ScI3 [R-3], sheet, 2 layers | MACE-MPA-0+D3(BJ) (machine-learned potential) | cleavage energy: 0.25 J/m2
CuRaB2O5 [C2, #5], Au_Cu, 1 out of 6 | r2SCAN meta-GGA | maximum local spin moment: 0.680 Bohr magnetons
Ag2CuLiCl4 [I-42m, #121] | WC | electron band mass: 0.33 m_0
PtCs2F6 [P-3m1, #164], Sr_Cs, 16.7% Sr doping | r2SCAN meta-GGA | a: 6.105 Å | c-axis lattice parameter: 5.055 Å | mean distance between the dopant and its 12 nearest neighbours: 2.865 Å | volumetric strain based on volume per atom: -2.539 %
MoNb6 [C2/m, #12], (100) slab, 10.2 Å thick film | DFT-LDA (remark: doubtful: it includes the strain energy of another functional's geometry) | surface energy: 2.83 J/m2
CaF2 [P-62m, #189], neutral Vac_Ca (site 2 of 2), calculated in a cell of 27 atoms | DFT (PBEsol) | total spin moment per cell: 2 Bohr magnetons | maximum local spin moment: 0.239 Bohr magnetons
Hf8C4N3 [C2/m, #12], Ti_Hf (next to 4 C and 1 N), 1 out of 16 | HSE06 hybrid DFT (remark: doubtful: it includes the strain energy of another functional's geometry) | substitution energy E_sub: 0.17 eV
Y6As4PBi [C2/m, #12] | PET-OMAD-S (machine-learned potential) | volume per atom: 24.5 Å³ per atom
AgPd4Sr [F-43m, #216], Ba_Sr, 1 out of 4 | MS1 (remark: doubtful: it includes the strain energy of another functional's geometry) | substitution energy E_sub: 0.57 eV
Cr4InAuS8 [F-43m, #216], neutral Vac_Cr, calculated in a cell of 28 atoms | CAM-B3LYP | theoretical maximum gap around the Fermi energy: 3.206 eV | theoretical HOMO-LUMO energy gap ΔE_HL: 3.206 eV | total spin moment per cell: 18 Bohr magnetons | maximum local spin moment: 3.032 Bohr magnetons
PtSrBaGe [R3m, #160], (11-20) slab, 8.8 Å thick film | DFT (PBEsol) | electron work function: 2.79 eV
Ni2CoFe2Mn [P4mm, #99] | DFT (PBEsol) | a: 2.445 Å | c-axis lattice parameter: 10.53 Å | mass per unit volume: 9.049 g/cc | average nearest-neighbour interatomic distance: 2.421 Å | shortest nearest-neighbor distance: 2.374 Å
In6Cu7 [R-3m, #166], (10-11) slab, 13.3 Å thick film | HSE06 hybrid DFT (remark: doubtful: it includes the strain energy of another functional's geometry) | surface energy: 0.63 J/m2
InLa4Te3 [I4/mmm, #139], neutral Vac_Te (site 1 of 2), 32-atom supercell, elemental reference states | DFT (PBEsol) | formation enthalpy: 4.29 eV
Sr4Pd4Au4As4BiSb3 [I4mm] | rVV10 | theoretical VBM–CBM gap: 0.00 eV
ScSb [P63/mmc, #194], (11-20) slab, 8.2 Å thick film | HSE06 hybrid DFT | theoretical direct band gap: 0.728 eV
Co4Ir3 [R3m, #160], (11-20) slab, 5.2 Å thick film | DFT (PBEsol) | electron work function: 4.86 eV
CuLa2Si2 [C2/m, #12], (010) slab, 4.2 Å thick film | DFT (PBEsol) | surface energy: 1.29 J/m2
CsRb2Au3SbAs [R3m] | OFR2 | volume per atom: 31.7 Å³ per atom
Mn2MgO8, Re_Mn in a sheet, 1 out of 6 | HSE06 hybrid DFT (remark: doubtful: it includes the strain energy of another functional's geometry) | substitution energy E_sub: -5.00 eV
B4PAsSb2 [I-42m] | DFT-LDA | theoretical maximum gap around the Fermi energy: 0.706 eV | theoretical HOMO-LUMO energy gap ΔE_HL: 0.706 eV
Bi5Ga2Ba5 [C2/m, #12] | r2SCAN meta-GGA | shortest nearest-neighbor distance: 2.781 Å
SrPdZnGa2 [I-4m2], (100) surface, 4.4 Å film | DFT (PBEsol) | N(E) within ~0.2 eV of E_F: 0.600 states/eV per atom
Sr2Ca2SbBiO [I4mm, #107], (100) slab, 9.5 Å thick film | HSE06 hybrid DFT | valence band maximum below the vacuum level: 2.84 eV
Sn2FeLiO6 [R3, #146] | HSE06 hybrid DFT | maximum local spin moment: 4.195 Bohr magnetons
Ba2HgSbBi [Cmc21, #36], (100) slab, 9.8 Å thick film | r²SCAN+D4+SOC (remark: doubtful: it includes the strain energy of another functional's geometry) | surface energy: 0.60 J/m2
MnFe3Sn2F12 [C2] | r2SCAN meta-GGA | enthalpy of formation: -2.40 eV per atom
TiZr2C3 [I4/mmm, #139], neutral Vac_Ti, 30-atom supercell, elemental reference states | r2SCAN meta-GGA | formation enthalpy: 8.74 eV
Al2Mg2S2Se3 [P-3m1, #164], freestanding sheet, 2-layer slab | PET-OMat-S+D3(BJ) (machine-learned potential) | cleavage energy: 0.27 J/m2
Sn3Rh2RuMg3 [P-62m, #189], neutral Mg_i, calculated in a cell of 27 atoms | BEEF-vdW | N(E) within ~0.4 eV of E_F: 0.448 states/eV per atom
Fe3Co3Ni [I4mm] | r²SCAN+rVV10 (remark: doubtful: it includes the strain energy of another functional's geometry) | enthalpy of formation: -0.03 eV per atom
Sr2Mg4SnGe3 [P-4m2], neutral Ge vacancy (5-fold site), 30-atom cell | r²SCAN+SOC | N(E) within ~0.4 eV of E_F: 0.208 states/eV per atom